We ran DFT-PBE on a (110) film of GaBi (about 13 Å thick, with Sb for the outermost Bi) and found that its VBM depth below vacuum is 4.11 eV. When a (11-20)-oriented wurtzite mercury(II) sulfide surface (film 6.2 angstroms in thickness) is calculated with DFT-PBEsol, the average distance from each atom to its closest neighbor is 2.344 Å, the slab thickness d between the centres of the outermost atoms is 4.411 Å and the separation of the closest pair of atoms is 2.340 Å.